DFT results

Q: What does kinetic Monte Carlo on r²SCAN (VASP) give for O-covered Rh(111) prepared by dosing 1000 L of O2 at 250 K?
A: The surface coverage of O atoms is 0.49 ML.